compound	symmetry	system	functional	remark	result
amorphous oxide of In and Ga in the atomic ratio 2:1	-	O atom (bonded to 4 In; 2.56 Å from the defect) at interstitial H (charge +1; as a hydroxyl; nearest metals In at 2.5 Å, In at 2.7 Å, In at 2.7 Å, In at 2.8 Å and In at 2.9 Å)	HSE06 on r²SCAN geometries	such values missed their lab check; a learned potential made the glass	¹⁷O NMR quadrupolar coupling parameter C_Q -2.23 MHz
clean (001) surface of Si₀.₇₅Ge₀.₂₅, 2×1-reconstructed	-	band of the Si-H stretch of SiH bonded to Ge and two Si (one mode per cell) at the reacting site after the step GeH4(g) → GeH3* + H* (at the two atoms of one dimer (bare Si and bare Si)), simulation cell of 2.4 nm²	DFT (PBEsol)	not checked against measurements; the product may have lower forms	IR intensity per cell with the field normal to the surface 15 km/mol
3C-SiC	F4̄3m, cubic	Be substituting for Si, μ_tot(q = -1) = 1 μB, μ_tot(q = -2) = 0 μB	r²SCAN + one-dimensional multiphonon theory with HSE06 coupling	such values missed their lab check badly, and real capture can be far faster	direct multiphonon electron capture cross-section at 300 K, charge state -1 1.4e-18 cm²
O vacancy complexed with NH near the o-HfO₂(100)/a-SiO₂ heterointerface	-	0.3 Å from interface 1, on the orthorhombic HfO₂ side	r2SCAN meta-GGA	one site in one model; not checked against measurements	binding energy of NH at the defect relative to a free NH radical (positive if bound), same charge 0 before and after 6.38 eV; binding energy (positive if bound) relative to a free NH radical (Fermi level at mid-gap of orthorhombic HfO2) 5.37 eV; binding energy (positive if bound) relative to a free NH radical (Fermi level at the CBM of orthorhombic HfO2) 5.13 eV
H at an interstitial site in amorphous In-Si oxide (In:Si = 5:1 at. ratio)	-	averaged across samples	DD-PBE0	a learned potential made the glass; the activation energy is too high, to judge by measurements on In-Ga-Zn oxides	migration energy for long-range transport measured from the global-minimum site, charge state +1 1.40 eV
reaction SiH2SiH2* → 2 SiH2* on Sc/Si-terminated ScSi(010) (axes c < a < b)	-	-	rev-vdW-DF2	not checked against measurements	Δ_rE for separately adsorbed species 0.05 eV
gaseous W(CO)4(PMe3)	-	name: tetracarbonyl(trimethylphosphine)tungsten	G0W0@ωB97X-D3(BJ)//ωB97X-D3(BJ)	not checked against measurements	ionisation energy of occupied level 1, counted from the highest, degenerate levels grouped 7.2 eV; ionisation energy of occupied level 2, counted from the highest, degenerate levels grouped 7.4 eV; ionisation energy of occupied level 3, counted from the highest, degenerate levels grouped 10.3 eV; ionisation energy of occupied level 4, counted from the highest, degenerate levels grouped 12.5 eV; ionisation energy of occupied level 5, counted from the highest, degenerate levels grouped 13.3 eV; ionisation energy of occupied level 6, counted from the highest, degenerate levels grouped 13.8 eV
wet-chemical Ge-H bond oxidation by aqueous H₂SO₅ in a GeH₂(SiH₃)-H cluster representing SiGe	-	microsolvated by 3 additional waters, 1 M etchant with its components preassociated, oxidation in a single step	ωB97M-V/SMD//B3LYP-D4	this method missed its lab check	electronic energy of the reactant complex relative to the isolated reactants -19.2 kJ mol⁻¹; E_el(product complex) − E_el(separated reactants) -424.8 kJ mol⁻¹
TiSi₂	Fddd, orthorhombic	Bi substituting for Si	RPBE on r²SCAN geometries	not checked against measurements	defect formation energy of dissolved Bi, chemical potentials fixed by bulk Bi and bulk Si 2.42 eV
rhombohedral Bi2Te3	R-3m	Pb on Bi's site, in the growth that favours it most, with chemical potentials relative to the elements of -0.97 eV for Pb and -0.67 eV for Bi	r²SCAN+rVV10 with HSE06 band edges	not checked against measurements	formation energy in the -1 charge state with the Fermi level at the valence band maximum 0.53 eV; formation energy for E_F in the middle of the band gap 0.11 eV
orthorhombic (Pca2_1) Hf₀.₅Zr₀.₅O₂(001) ferroelectric capacitor with Ti-terminated TiN(111) electrodes at zero bias	-	film 8 cation planes thick, ordered alloy, rock-salt TiN strained in-plane to the film, abrupt one-domain model, polarization measured against cubic fluorite, Al-for-metal substitution in the electrode's first plane at the top interface, polarization toward the top interface	LDA on r²SCAN+rVV10 geometries	the same calculation in HSE06 missed its lab check; electrons in the film probably pin an interface's barrier; the film became distorted at an interface	electron SBH at the interface on the tail side of the polarization vector 0.81 eV; electron SBH at the interface on the head side of the polarization vector 0.22 eV; hole Schottky barrier height with polarization pointing away from the interface 3.18 eV; depth of the valence-band maximum below the electrode Fermi level (P toward the interface) 3.76 eV
gaseous Rh(CO)(PH3)	-	name: carbonyl(phosphine)rhodium	G0W0@ωB97X-D3(BJ)//ωB97X-D3(BJ)	not checked against measurements	ionisation energy of occupied level 7, counted from the highest, degenerate levels grouped 9.3 eV; ionisation energy of occupied level 8, counted from the highest, degenerate levels grouped 11.7 eV; ionisation energy of occupied level 9, counted from the highest, degenerate levels grouped 14.6 eV; ionisation energy of occupied level 10, counted from the highest, degenerate levels grouped 15.4 eV; ionisation energy of occupied level 11, counted from the highest, degenerate levels grouped 15.6 eV; ionisation energy of occupied level 12, counted from the highest, degenerate levels grouped 18.6 eV
amorphous 4:1:1 indium-gallium-zinc oxide	-	In atom (with a share of the trapped electrons; neighbours O at 2.07, 2.10 and 2.19 Å; nearest metal In at 2.66 Å; 1.47 Å from the defect) at an O vacancy (charge 0; the missing O was bonded to 3 In; nearest metals In at 1.5 Å, In at 2.3 Å, In at 2.8 Å, In at 3.8 Å and In at 3.9 Å)	LAK on r²SCAN geometries	such values missed their lab check, which had only other elements; a learned potential made the glass; includes a lasting rearrangement of the glass	quadrupole coupling constant C_Q of ¹¹⁵In -460 MHz; asymmetry η_Q of the quadrupole coupling tensor 0.29
zinc-blende CdTe	F4̄3m, cubic	H-vacancy pair (Hᵢ–Vac_Te), lowest-energy structure taken separately for each charge	DD-r²SCAN	the pair may not be bound; not checked against measurements	lowest of the three principal elastic dipole components, charge +3, Fermi level pinned to the VBM (positive = lattice dilation) 14.9 eV; elastic dipole P_mid (intermediate eigenvalue, positive for outward expansion of the crystal), charge +3, E_F = VBM 16.2 eV; largest principal value of the elastic dipole tensor in charge state +3 with the Fermi level at the VBM (positive for lattice expansion) 16.5 eV
antiparallel bilayer of MgBr₂ on SnSe₂ halfway between AbC AcB and AbC BaC stacking	-	stacking sequence read from the bottom up, capital letters denote anions, lattice-matched by strain	rev-vdW-DF2	not checked against measurements	electrostatic potential difference (vacuum above minus vacuum below) 128.9 mV
F-43m GaSb containing 5.5×10²⁰ cm⁻³ of Zn_Ga defects (3.12% of Ga sites)	-	host at its undoped r2SCAN+rVV10 lattice constants, with regularly spaced neutral dopants	r2SCAN meta-GGA	-	mean stress-free linear lattice strain -0.062 %; dopant-induced linear strain normalized to dopant density -1.12 Å³
hydrogen-passivated Ge(100)-2×1 surface with one hydrogen atom on each dimer atom	-	etch step (*Ge)GeCl3 → *GeCl + GeCl2(g) (GeCl2 leaving; once the site has reacted with 2 HCl), in-plane cell area of 1.28 nm²	rev-vdW-DF2//r²SCAN+rVV10	r2SCAN+rVV10 missed its lab check on barriers	E_act 0.56 eV; effective barrier (largest energy rise from an earlier to a later state along the pathway, including desorption) 0.91 eV
amorphous SiO₂ surface with 4.1 OH groups per nm²	-	band of the Si-O stretch of OH bonded to Si (mixed with the bend of OH bonded to Si; Si-O stretch of O bonded to Hf and Si; the higher in wavenumber of 2 such; 2 modes per cell) at the reacting site before the step O-H* + (O)2Hf(C5H5)(NMe2)* → (O)3Hf(C5H5)* + HNMe2 (earlier: HfCp(NMe2)3 binds at O-H and loses NMe2 as HNMe2, then the grafted group loses NMe2 as HNMe2 to another O-H), simulation cell of 1.5 nm²	rev-vdW-DF2	such values missed their lab check in r2SCAN+rVV10; one small patch, and a learned potential made the glass	ω_harm (intensity-weighted mean) 959 cm^-1
clean Ir(111)	-	reaction TiCl4 → TiCl3* + Cl* (dissociative adsorption), surface supercell of 1.02 nm²	r²SCAN+rVV10	-	ZPE(TS) − ZPE(adsorbed state) -0.02 eV; ZPE correction to the transition state energy, referenced to the separated reactants 0.01 eV; zero-point vibrational contribution to ΔE_ads in the pre-reaction state 0.02 eV; zero-point energy correction to the reaction energy from the separated reactants to the product 0.01 eV
zeta-Nb₂O₅	-	Ir substituting for Nb	HSE06 hybrid DFT	a charge may not be stable	300 K emission peak width (FWHM) for capture of a VBM hole by the -1 charge state 0.66 eV
Mo	Im3̄m, cubic	freestanding 1.18-nm-thick (111)-oriented thin film, 13 layers of atoms, upper face decorated with ordered hydrogen adatoms (5.8 nm⁻²), J ∥ [12̄1], T = 300 K	r2SCAN meta-GGA	not checked against measurements	ballistic conductance per unit width at E − E_F = -0.2 eV 6.78 G₀/nm; ballistic conductance per unit width at E − E_F = -0.1 eV 6.50 G₀/nm; ballistic conductance per unit width at E − E_F = +0.1 eV 7.49 G₀/nm; ballistic conductance per unit width at E − E_F = +0.2 eV 6.08 G₀/nm
pristine bixbyite Y₂O₃(111)	-	etch step PF3(g) → F (on 3 Y) + PF2 (on 1 O and 1 Y) (PF3 breaking its P-F bond), in-plane cell area of 1.94 nm²	RPBE//r²SCAN+rVV10	not checked against measurements	E(product) − E(separated reactants) -2.15 eV
beta-Si₃N₄	-	vacancy-Ge pair (Vac_N–Ge_Si), lowest-energy structure taken separately for each charge	HSE06 hybrid DFT	the supercell may bias an open shell's anisotropy; its two charges lie on unlike sites or axes; it may have changed its form; a charge isn't stable at this strain; not checked against measurements	(0/-1) charge transition level above the VBM at +2% biaxial strain in the (001) plane 3.017 eV
corundum (Al₂O₃)	-	N-Mg pair (N_O–Mg_Al), charge +3, C1 symmetry, local vibrational mode: the 2nd highest of 2, an asymmetric O-N-O stretch	r2SCAN meta-GGA	its lab check passed, but had no case like this	harmonic wavenumber ν̃ 961 cm^-1; harmonic wavenumber after ¹⁴N → ¹⁵N isotopic substitution at the defect N atom 945 cm^-1
amorphous 3:1:1 indium-gallium-zinc oxide	-	O atom (bonded to 3 In and 1 Zn; 3.62 Å from the defect) at interstitial H (charge +1; as a hydroxyl; nearest metals Zn at 2.4 Å, In at 2.6 Å, In at 2.7 Å, In at 2.8 Å and In at 3.4 Å)	r2SCAN meta-GGA	such values missed their lab check; a learned potential made the glass	¹⁷O NMR quadrupolar coupling parameter C_Q -2.02 MHz; asymmetry η_Q of the quadrupole coupling tensor 0.49
Cu₂Al₃	P3̄m1, trigonal	freestanding 0.5-nm-thick (0001)-oriented thin film, 5 atomic layers thick, terminated on each side by Al 0.95 Å above the next Cu plane before relaxation, current in the [11̄00] direction at 300 K	PBEsol on rescaled r²SCAN geometries	not checked against measurements	ballistic conductance per unit width at E − E_F = -0.2 eV 7.53 G₀/nm; ballistic conductance per unit width at E − E_F = -0.1 eV 7.52 G₀/nm; ballistic conductance per unit width at E − E_F = +0.1 eV 6.48 G₀/nm; ballistic conductance per unit width at E − E_F = +0.2 eV 5.82 G₀/nm
wurtzite AlN(0001) capacitor with Ru(0001) electrodes under short-circuit boundary conditions	-	8 cation planes thick, hcp Ru strained to fit the film, abrupt single-domain model, with 1/3 H added for each outermost cation at its top interface, polarized away from the top interface, at the interface that the polarization points away from	r²SCAN+rVV10	not checked against measurements	density of atomic contacts across the interface between film-side H and electrode-side Ru 12.0 per nm²; smallest interatomic separation between film-side H and electrode-side Ru 1.74 angstrom; average H(film)–Ru(electrode) contact distance 1.74 angstrom; density of atomic contacts across the interface between film-side N and electrode-side Ru 12.0 per nm²; smallest interatomic separation between film-side N and electrode-side Ru 2.21 angstrom; average N(film)–Ru(electrode) contact distance 2.22 angstrom
gaseous GeBrI2	-	name: bromodiiodogermyl radical	G0W0@ωB97X-D3(BJ)//ωB97X-D3(BJ)	not checked against measurements	ionisation energy of occupied level 13, counted from the highest, degenerate levels grouped 12.8 eV; ionisation energy of occupied level 14, counted from the highest, degenerate levels grouped 16.4 eV; ionisation energy of occupied level 15, counted from the highest, degenerate levels grouped 16.9 eV; ionisation energy of occupied level 16, counted from the highest, degenerate levels grouped 21.4 eV; ionisation energy of occupied level 17, counted from the highest, degenerate levels grouped 22.0 eV; ionisation energy of occupied level 18, counted from the highest, degenerate levels grouped 24.4 eV
Si DB backed by three Si atoms near the Si(001)/HfO₂ interface	-	0.7 Å into the Si from interface 2, the lower (001) face of Si against HfO2, total charge 0, reaction: Si-H + H′2 → Si-H′ + HH′	HISS	one path at one site in one model; the same calculation in HSE06 missed its lab check	E_rel of the initial state (ref. charge-neutral passivated site alone and free H₂) 0.08 eV; energy of the activated complex (ref. charge-neutral passivated site alone and free H₂) 1.89 eV; relative energy of the final state (zero = neutral passivated site alone + H₂ gas) 0.41 eV
shorted parallel-plate capacitor made of (0001)-oriented WZ Al₀.₈₆Sc₀.₁₄N and (111)-oriented, nitrogen-terminated TaN electrodes	-	single-domain ordered alloy film of 8 cation planes, less abundant cation in zigzag chains, atomically sharp contacts to rock-salt TaN strained to the film, first plane at the interface P points away from	r²SCAN+rVV10	not checked against measurements; an electrode reconstructed	out-of-plane polar offset Δz(cation–anion) at cation plane 7 0.56 angstrom; out-of-plane polar offset Δz(cation–anion) at cation plane 8 0.59 angstrom
bare AlAs(001)-c(4×4)β	-	reaction H2S(g) → SH* + H* (dissociative adsorption) at the two atoms of one dimer (bare As and bare As), centre dimer within its dimer block, A = 1.28 nm²	r²SCAN+rVV10	-	saddle-point distance R(S···As) of the bond formed in the reaction 2.68 angstrom; saddle-point distance R(H···As) of the bond formed in the reaction 1.58 angstrom; TS bond length of the scissile S-H bond 2.11 angstrom; lower bound on the imaginary barrier frequency ω‡ 567 cm^-1
an O vacancy near the interface of amorphous SiO2 on β-Ga2O3(-201)	-	1.0 Å into the β-Ga2O3 from interface 1	TASK	one site in one model; a metastable level in HSE06; a nearby site is lower; a lower state of another sort isn't counted; the same calculation in HSE06 missed its lab check	thermodynamic transition level ε(+2/+1) relative to the β-Ga₂O₃ VBM 1.73 eV